DFT results

FePdTeO6 (P42nm), (100) surface, ending in O over 2 O, from the bulk band edges by r2SCAN => ionization energy 7.03 eV
Ni4Nb2O9 (Pbcn), (100) surface, ending in Ni2O2 over O, from the bulk band edges by r2SCAN+U => ionization energy 6.01 eV
FeAl2O4 (I41/amd), (001) surface, ending in half a plane of Fe over 2 O, from the bulk band edges by r2SCAN+U => ionization energy 4.32 eV
Ca2HfS4 (calcium hafnium sulfide) (Cmmm, No. 65), (010)-oriented surface, top layer HfS2, then S, from the bulk band edges by r2SCAN => ionization energy 6.72 eV
(010)-oriented C16H12CdN10S2 surface (P-1, No. 2), top layer N, then C and S, from the bulk band edges by r2SCAN+rVV10 => ionization energy 7.09 eV
(001)-oriented BaSrLaBiO6 surface (P-1, No. 2), top layer O, then BaSr, O and O, from the bulk band edges by HSE06 => ionization energy 5.07 eV
(100)-oriented rutile NiF2 surface (P42/mnm, No. 136), top layer F, then Ni, from the bulk band edges by r2SCAN+U => ionization energy 8.87 eV
K2NaInSb2 (Cmce), (130) surface, ending in K over Sb, K, NaIn, Sb, K and Sb, from the bulk band edges by r2SCAN+rVV10 => ionization energy 2.92 eV
Y2AlF9 (yttrium aluminum fluoride) (P-3m1, No. 164), (0001)-oriented surface, top layer half a layer of F, then Al, from the bulk band edges by HSE06 => ionization energy 12.61 eV
Cd3SeS2 (Fdd2), (100) surface, ending in Cd3SeS2 over Cd3SeS2, from the bulk band edges by r2SCAN+rVV10 => ionization energy 6.19 eV
Nd2Te3 (neodymium telluride) (Pnma, No. 62), (101)-oriented surface, top layer Te, then Te and NdTe, from the bulk band edges by HSE06 (remark: 4f levels left out) => ionization energy 5.46 eV
(010)-oriented TeO2 surface (C2/c, No. 15), top layer Te, then 2 O, from the bulk band edges by r2SCAN+rVV10 => ionization energy 5.36 eV